Computed values

With DFT-r2SCAN, we obtain for ordered Al<sub>0.375</sub>In<sub>0.125</sub>Ga<sub>0.5</sub>As (space group P3m1) a theoretical band gap of 0.76 eV.
Calculations on a two-dimensional crystal of PbHgTe<sub>2</sub> (space group P3m1) (3L) with r2SCAN+D3(BJ) yield a mean distance to the nearest neighbour of 2.891 Å, a height between the outermost atoms of 22.27 Å and a mean spacing of the layers of 8.471 Å.
Calculations on Si<sub>6</sub>CGe<sub>5</sub> (space group P3m1) with DFT-r2SCAN yield a density of states within about 0.4 eV of the Fermi level of 0.053 states/eV per atom.
Experimentally, TiO2 (tetragonal (γ)) has a formation enthalpy of -944 kJ/mol (298 K). Calculations on titania(B) with SevenNet-0 (machine-learned potential) yield an energy of formation of -3.10 eV per atom.
Calculations on a neutral Sb-on-As antisite defect (Sb<sub>As</sub>) in RuSbAs (space group Pmn2<sub>1</sub>) (-1% biaxial strain in the (010) plane of the ordered structure, 24-atom supercell) with DFT-PBE yield a mean outward shift of the defect site's first shell of neighbours of 0.096 Å and a largest shift of a host atom of 0.138 Å.
With r2SCAN+D4, we obtain for the (0001) β-trisilicon tetranitride surface (space group P6<sub>3</sub>/m) (7.3 Å thick layer) an ionization potential of 6.00 eV.
Experimentally, Ta (bcc, Im-3m) has a vacancy formation energy of 3.1 eV (quenched resistivity). Calculations on a neutral Ta vacancy (V<sub>Ta</sub>) in bcc tantalum metal (supercell size: 32 atoms, reference: pure elements) with MACE-MPA-0 (machine-learned potential) yield a defect formation energy of 2.92 eV.
When the (10-10) surface of Os (P63/mmc) is measured, the work function is 5.34 eV (single crystal, (10-10) face). Calculations on a (10-10) slab of osmium (Os) (space group P6<sub>3</sub>/mmc) (7.1 Å thick layer) with rev-vdW-DF2 yield a work function of 4.95 eV.